At the r²SCAN+rVV10 level, a 5-atom Mn cluster on the bare MgO(100) surface (prior to any reaction with the substrate) (remark: this method missed its lab check) shows an energy change on going from the flat-lying to the heaped or upright form of -0.86 eV.